Computed values

crystal; space group; case; theory; remark; result
CdMgSeS; Pc, no. 7; -; DFT (PBEsol); -; static dielectric constant κ 10.2
MgScTiCSn; Pmmm; +0.75% uniaxial strain along [010]; r2SCAN meta-GGA; without LO-TO splitting; highest Γ-point phonon frequency 583 cm⁻¹